Computed values

Ca6GaN5 in P6_3/mcm, no. 193
functional: GGA-PBE
bulk modulus: 71 GPa

AuCu3-type Sn3Th
functional: GGA-PBEsol
bulk modulus: 78 GPa

elemental silicon (Si) in C2/m, no. 12
functional: PET-OMat-S (machine-learned potential)
bulk modulus: 79 GPa
expt.: Si (cubic, Fd-3m): bulk modulus 100 GPa

ordered In0.5Ga0.5P in P-4m2, no. 115, with the lattice vectors of InGaAs2
functional: MACE-MPA-0 (machine-learned potential)
bulk modulus: 40 GPa

delafossite silver aluminum oxide in R-3m, no. 166
functional: PET-OMat-S (machine-learned potential)
bulk modulus: 151 GPa

Cd2Zn2S3Se in P3m1
functional: MACE-MPA-0 (machine-learned potential)
bulk modulus: 53 GPa

As3Ga7N3Sb in R3m, no. 160
functional: MACE-MPA-0 (machine-learned potential)
bulk modulus: 68 GPa

As2In4PSb in R3m, no. 160
functional: PET-OMat-S (machine-learned potential)
bulk modulus: 45 GPa

Ga2LiRu in Fm-3m, no. 225
functional: PET-OMat-S (machine-learned potential)
bulk modulus: 110 GPa

Pb4SnTe5 in I4/mmm, no. 139
functional: GGA-PBEsol
bulk modulus: 43 GPa

Ag8LuNaSb4 in C2/m, no. 12
functional: PET-OMAD-S (machine-learned potential)
bulk modulus: 66 GPa

AuZn3 in Pm-3m, on the lattice of AuCu3
functional: PW91
bulk modulus: 195 GPa